At the PBEsol level, the (0001) face of Pd2Se3Sn (P-3m1) (d_slab = 15.0 Å) shows a theoretical bandgap of 0.00 eV.